Simulation summary

DFT-PBEsol run on vanadium disilicide (space group P6_222), randomly located oxygen interstitial defects (O_i), 5.8 per 100 host sites, ferromagnetic initial configuration (remark: the interstitials may not be on their most stable site; not fully relaxed) finished: minimum O–O nearest-neighbor distance = 2.20 Å, minimum interatomic distance r_min for O-V pairs = 1.84 Å, minimum interatomic distance r_min for O-Si pairs = 1.64 Å, minimum V–V nearest-neighbor distance = 2.64 Å, minimum interatomic distance r_min for V-Si pairs = 2.36 Å, minimum Si–Si nearest-neighbor distance = 2.32 Å